First-principles data

InCuF2Cl2 [#99] was studied in PBE+rVV10L, where its mean density of states in a window of roughly ±0.2 eV centred on EF equals 0.225 states/eV per atom. Within PBEsol, Ca2BiTaO6 [#87] is found to have an a of 5.763 Å, a length of lattice vector c of 8.415 Å, a mass per unit volume of 6.726 g/cm^3 and an average nearest-neighbour interatomic distance of 2.109 Å. An atomically thin sheet of GeSb2Se4 (-1.6% equibiaxial in-plane strain) was studied in rev-vdW-DF2 (remark: doubtful), where its EA equals 4.70 eV. Within HSE06, ScAlO3 [R3c] is found to have a calculated energy gap of 6.68 eV. Within PET-OMat-S+D3(BJ) (machine-learned potential), In2TeSe [R3m] is found to have a min. optical phonon freq. at Γ (imag. as negative) of 35.66 cm-1. AgGaSSe [#187] was studied in PBE+D3(BJ), where its formation energy equals -0.11 eV per atom. InGa2Sb3 [#156] was studied in PET-OMAD-S+D3(BJ) (machine-learned potential) (remark: without LO-TO splitting), where its highest Γ-point phonon frequency equals 217 cm-1. Cr2Mn5SbO12 [#12] was studied in PBE+U, where its average volume per atom equals 10.7 A^3/atom.